Simulation summary

According to r2SCAN+rVV10, monolayer WSSe stacked on monolayer HfSe$_2$ has a binding energy of 15.8 meV/Å², a spacing of 3.51 Å and an interface dipole of -0.0697 eV.

At the r2SCAN level, tetragonal Mn$_3$CoNi$_2$ (#123) shows a net magnetic moment of 2.33 μB/atom.

According to r2SCAN+rVV10, a Na(100)/BaZrO$_3$(100) junction (remark: this method failed a lab check: work of separation) has a work of separation of 0.835 J/m².

At the r2SCAN+rVV10 level, an AgInSe$_2$(110)/InP(110) junction shows a work of separation of 1.26 J/m², a shortest distance across of 2.39 Å and an interface dipole of 0.267 eV.

At the r2SCAN+rVV10 level, a BaF$_2$(110)/Si$_2$CN$_4$(100) junction shows a work of separation of 0.912 J/m², a shortest distance across of 1.64 Å and an interface dipole of -1.84 eV.

According to r2SCAN+rVV10, P42/mnm MgF2(100) on Fm-3m NaF(100) has a work of separation of 0.266 J/m², a shortest distance across of 2.03 Å and an interface dipole of 1.80 eV.

At the r2SCAN+rVV10 with HSE06 band edges level, Re(0001)/CaWO$_4$(001) (scheelite structure) shows an electron barrier of 1.42 eV.

According to r2SCAN with HSE06 band edges, the Lu–BeTe(001) interface (remark: this method failed a lab check: a barrier's change between two contacts on one III–V crystal; this method failed a lab check: a barrier's change between two nitrides or other such compounds on Si or Ge) has an electron barrier of 0.896 eV and a hole barrier of 1.51 eV.